Calculated properties

compound & space group & case & functional & substitution energy [eV] \\
\hline
YSi2 & P6/mmm & Pd substituting for Si, 1 in 16 & PBEsol & -2.68 \\